Simulation summary

AcCrPuO6 (P-31c); r2SCAN+U; average Bader volume of Cr 7.6 Å^3; average Bader volume of Ac 22.8 Å^3; average Bader volume of Pu 14.1 Å^3; average Bader volume of O 14.9 Å^3
Y4PtSn8 (Pmm2); r2SCAN; CIE L* 79; a* (CIELAB colour) 0.00; CIELAB b* 2; chroma C* 2
C12H8FN3 (P-1); r2SCAN+rVV10; fluorine 2p occupation number per atom 5.3; mean energy of the filled fluorine 2p states measured from the valence band edge -6.34 eV
BaMnCl6 (C2/c); r2SCAN+U+rVV10; magnetic Curie temperature 11 K; molecular-field ordering temperature 16 K; Weiss temperature 16 K; magnon band width 5.4 meV; spin wave stiffness D 17 meV Å²; exchange stiffness constant 0.10 pJ/m
K3Pb2CeSe6 (C2/m); r2SCAN+rVV10; dNN(Ce–Se) 2.87 angstrom; dNN(Pb–Se) 3.01 angstrom; dNN(K–Se) 3.26 angstrom
Ba2Co4O7Cl (P-1); r2SCAN+U; barium 5p occupation number per atom 5.9; normalized first moment of the occupied Ba 5p projected density of states about EF -12.32 eV; cobalt 3d occupation number per atom 7.1; normalized first moment of the occupied Co 3d projected density of states about EF -3.28 eV; chlorine 3p occupation number per atom 5.8; normalized first moment of the occupied Cl 3p projected density of states about EF -4.10 eV
Mn2WAl (Fm-3m); r2SCAN; density of states at the Fermi level 0.38 per eV per atom
CoInSb (F-43m); r2SCAN; density of states at the Fermi level 0.58 per eV per atom
K3LaP2S8 (P21/c); r2SCAN+rVV10; electron DOS effective mass 2.9 mₑ; effective density of states at the conduction band edge at room temperature 1.2e+20 cm⁻³; energy of the next conduction band above the lowest one 0.00 eV; hole effective mass 1.3 mₑ; m*_DOS,h 3.0 mₑ; valence band effective density of states Nv at room temperature 1.3e+20 cm⁻³
Ca4AsSe2I (P2/m); r2SCAN+rVV10; dNN(Ca–Se) 2.88 angstrom; dNN(Ca–As) 2.93 angstrom; dNN(Ca–I) 3.13 angstrom
Cr3Pd12Cu (P4/mmm); r2SCAN; dNN(Pd–Cu) 2.72 angstrom; nearest-neighbour spacing d(Pd–Pd) 2.72 angstrom; dNN(Cr–Pd) 2.74 angstrom
Ga2P3O9F3 (P6_3/m); HSE06; calculated Eg 7.16 eV
NaTl2InF6 (Fm-3m); HSE06; calculated Eg 5.49 eV
LaMn4P12 (Im-3); r2SCAN; on-site magnetic moment m_La -0.16 μB; on-site magnetic moment m_Mn 1.55 μB; on-site magnetic moment m_P -0.07 μB
Sr2SnSi (Amm2); r2SCAN; 400–700 nm absorption cross section per volume of a sphere in water in the small-particle limit 9.9 μm²/μm³; 700–1350 nm absorption cross section per volume of a sphere in water in the small-particle limit 5.6 μm²/μm³
CaSbS3 (Pnma); r2SCAN; ε1 at 633 nm 8.5; imaginary dielectric function ε2(633 nm) 9.6